Calculated properties

EtOH adsorbed on amorphous HfO2 with 6.7 F per nm², molecular adsorption, coverage 0.84 nm⁻²
functional: RPA@PBEsol//r²SCAN+rVV10
remark: not checked against measurements; one small patch, and a learned potential made the glass; the surface is metastable, as it has a lower form; a bond of the surface opens
E_slab+ads − E_slab − E_ads,free: -1.47 eV

a-SiO2 with a surface OH coverage of 4.1 per nm², reaction O-H* + Ru(EtCp)(NC4H4) → O-Ru(EtCp)* + pyrrole (Ru(EtCp)(NC4H4) = (ethylcyclopentadienyl)(pyrrolyl)ruthenium) at a full inhibitor layer of acetic acid (bound by AcOH + OH* → C2H3O2* + H2O; 3.4 per nm²), lateral cell area: 1.45 nm²
functional: optB88-vdW//r²SCAN+rVV10
remark: not checked against measurements; from a constrained structure, not a true saddle; one patch of a glass that a learned potential made; the slab has a lower form
E_TS − E(separated reactants): 1.31 eV
activation barrier from the adsorbed state: 2.28 eV
change in transition-state energy due to the inhibitor (inhibited − uninhibited, most favorable site on each): 2.08 eV

beta-Si3N4 (P63/m), C on N's site next to P on Si's site, charge +1, spin 1/2, on the N site with 3 Si at a mean 1.73 Å, about Cs symmetry, nucleus: Si with 4 N at 1.72 to 1.78 Å, 4.28 Å from the atom with the most spin, mean of 2 alike
functional: HSE06
remark: the isotropic part lacks core polarization
²⁹Si principal hyperfine coupling constant (smallest in magnitude): -1.35 MHz
²⁹Si principal hyperfine coupling constant (intermediate in magnitude): -1.44 MHz
²⁹Si principal hyperfine coupling constant of largest magnitude: -2.83 MHz

bare ruthenium (0001) substrate, band of the skeletal bend at C bonded to two C and N (mixed with the skeletal bend at CH bonded to two C and Ru; the 2nd highest in wavenumber of 3 such; one mode per cell) at the reacting site after the step aniline → NHPh* + H* (aniline dissociates at a bond to H), lateral cell size 1.0 nm²
functional: r²SCAN+rVV10
remark: such values missed their lab check in r2SCAN+rVV10; the product may have lower forms
harm. freq.: 509 cm^-1
harmonic frequency with H replaced by D: 492 cm^-1